| Crystal | Symmetry | Functional | Colour CIELAB (L*) | Colour CIELAB (a*) | Colour CIELAB (b*) | Colour CIELAB (C*) |
|---|---|---|---|---|---|---|
| Au1 Ba1 Mg4 Zn2 | R-3m, No. 166 | r2SCAN | 89 | -3 | 0.00 | 3 |
| Mo3 Nb4 Ta4 | C2/m, No. 12 | r2SCAN | 80 | 0.00 | 2 | 2 |
| Mo1 Ta1 Zr1 | Imma, No. 74 | r2SCAN | 83 | -1 | 1 | 2 |
| MgAgAu2Zn | P21/m | r2SCAN | 89 | 0.00 | 4 | 4 |
| Ag1 Ba2 Si3 Zn4 | P-4m2, No. 115 | r2SCAN | 78 | -2 | 0.00 | 2 |
| Ag1 Mg2 Pt1 | P4/mmm, No. 123 | r2SCAN | 86 | 7 | 1 | 7 |
| Mo1 Nb1 Pt6 | Pmm2, No. 25 | r2SCAN | 82 | -1 | -2 | 2 |
| Au5 Sb2 Sn2 | C2/m, No. 12 | r2SCAN+rVV10 | 83 | 0.00 | 1 | 1 |
| ZnGa3Sb4 | I-42m | r2SCAN+rVV10 | 66 | 0.00 | -2 | 2 |
| Pa1 Pt2 Zn1 | R-3m, No. 166 | r2SCAN | 78 | 0.00 | 1 | 1 |
| Cu1 Ir2 Ru1 | P4/mmm, No. 123 | r2SCAN | 88 | -1 | 1 | 1 |
| Mo1 Ti1 V1 Zn1 | P4mm, No. 99 | r2SCAN | 81 | 1 | 1 | 2 |
| CaAgBi2 | P4/nmm | r2SCAN+rVV10 | 71 | 26 | 3 | 26 |
| YbGa2Ge3 | Cmc21 | r2SCAN | 75 | 0.00 | -5 | 5 |
| Ge1 Rh2 Sb1 | P21/m, No. 11 | r2SCAN | 78 | -1 | 4 | 4 |
| Al4 Mg1 Y1 | P-3m1, No. 164 | r2SCAN | 85 | -1 | -3 | 3 |
| Ga1 Hf5 | Cmmm, No. 65 | r2SCAN | 79 | 3 | 4 | 6 |
| Au4 La1 Pt2 | I4/mmm, No. 139 | r2SCAN | 76 | 5 | 4 | 6 |
| La2 Ru1 Zn2 | C2/m, No. 12 | r2SCAN | 81 | 0.00 | 2 | 2 |
| C1 Pt1 Sc3 | Imma, No. 74 | r2SCAN | 72 | -5 | 1 | 5 |
| Ir1 Ru5 V2 | Cm, No. 8 | r2SCAN | 86 | -1 | -2 | 2 |
| Ba1 Ga3 Mg1 | I-4m2, No. 119 | r2SCAN | 80 | 0.00 | -2 | 2 |
| La2 Pt1 Rh4 Sn3 | P-4m2, No. 115 | r2SCAN | 77 | 2 | 4 | 5 |
| Ag1 Ca2 Ge3 Pt4 | P-4m2, No. 115 | r2SCAN | 80 | -1 | 15 | 15 |